Simulation summary

r²SCAN predicts that GaAlO₃ in Pna2₁ has an enthalpy of formation of -2.67 eV atom⁻¹.
r2SCAN+U predicts that La₃MoO₇ in Pmn2₁ has an enthalpy of formation of -3.31 eV atom⁻¹.
r2SCAN+rVV10 predicts that In4SeS3 in Pmn21 has an enthalpy of formation of -0.55 eV atom⁻¹.
r²SCAN gives Ba₃Ga₂O₆ in I4/mmm an enthalpy of formation of -2.54 eV atom⁻¹.
r²SCAN gives Ag₄TeO₅ in I4/m an enthalpy of formation of -0.53 eV atom⁻¹.
r²SCAN gives Sr6BiAl(BO3)6 in R-3 an enthalpy of formation of -2.93 eV atom⁻¹.
r2SCAN+rVV10 predicts that AgScSnSe4 in Imma has an enthalpy of formation of -0.91 eV atom⁻¹.
r²SCAN gives Ti(IO3)4 in P-1 an enthalpy of formation of -0.78 eV atom⁻¹.